We ran r2SCAN, from the optical spectrum on CuAlOTe (space group P4/nmm, #129) and found that its plasma frequency of the Drude term is 4.81 eV. We ran G₀W₀@r2SCAN, with spin-orbit coupling where it matters, averaged at 300 K, over all directions on HfGeO$_4$ (hafnium germanate) (space group I4$_1$/amd, #141) and found that its direction-averaged hole mass from G0W0 is 2.52 m₀. When SmNiSb$_2$(102) (space group P4/nmm, #129) (no spin) is calculated with DFT (r2SCAN), the E$_{surf}$ is 0.9 J/m^2. We ran DFT (r2SCAN) on ZnO (zinc monoxide) and found that its calculated Kane energy parameter of the lowest vertical band-to-band transition is 3.21 eV.